Computed values

monoclinic ZrO2 (P21/c), S on O's site, charge +1, spin 1/2, on the O site with 3 Zr at a mean 2.09 Å, about C1 symmetry, nucleus: Zr with 6 O at 2.06 to 2.27 Å and 1 S at 2.45 Å, 2.45 Å from the atom with the most spin
functional: HSE06 hybrid DFT
remark: this charge is never the stable one; the sign means little, as η is near 1
quadrupole interaction constant eQV_zz/h for zirconium-91: 34.9 MHz
ηQ: 0.95